[ωB97M-V//ωB97X-D3(BJ)] gaseous La(NH2)(NMe2)2, name: amidobis(dimethylamido)lanthanum: weight of La-centered 6s orbitals in the relaxed anion's excess-electron orbital = 44 %, weight of La-centered 5d orbitals in the relaxed anion's excess-electron orbital = 17 %, excess-electron orbital weight outside the occupied free-atom shells (relaxed anion) = 36 %, root-mean-square radius of the excess electron's orbital at the optimized anion geometry = 3.5 Å